Simulation summary

Q: What does one-shot HSE06 on r2SCAN+rVV10 orbitals and geometries give for a free-standing (001) film of 6 cation layers cut from α-PbO2-type (Pbcn) GeO2 (indexed on a 4.3 × 5.3 × 4.8 Å cell, 2×1 cell, with 2 HF taken up on each face per 46 Å² cell) (remark: not checked against measurements)?
A: The surface energy γ (mean of both faces, relative to the crystal and free HF at 0 K) is 0.3 J m-2, the energy relative to bulk rutile (P42/mnm) and isolated HF at 0 K is 187.7 meV per cation, the bulk energy of the corresponding polymorph with respect to rutile (P42/mnm) is 115 meV per cation and the [E(slab + n HF) − E(bare slab) − n E(HF)]/n is -1.297 eV.